Simulation summary

zinc-blende SiC, C monovacancy next to P on the Si site, 3C polytype, charge +2, spin 1/2, about C3v symmetry, nucleus: C with 4 Si at 1.88 to 1.89 Å, 4.68 Å from the atom with the most spin, mean of 3 alike; DD-PBE0 on HSE06 geometries; isotropic ¹³C hyperfine coupling a: 4.87 MHz; axial ¹³C hyperfine coupling b (A∥ = a + 2b): 1.44 MHz; net spin on the atom (in its Voronoi cell): 0.013 electrons
diamond (C), C self-interstitial next to substitutional Ge, charge -1, spin 1/2, about Cs symmetry, nucleus: C with 3 C at 1.33 to 1.44 Å and 1 Ge at 2.08 Å, part of the defect, 1.33 Å from the atom with the most spin; r2SCAN on HSE06 geometries (remark: in a test radical the isotropic part was over 25% off the all-electron value); isotropic ¹³C hyperfine coupling a: -25.6 MHz; axial ¹³C hyperfine coupling b (A∥ = a + 2b): -2.01 MHz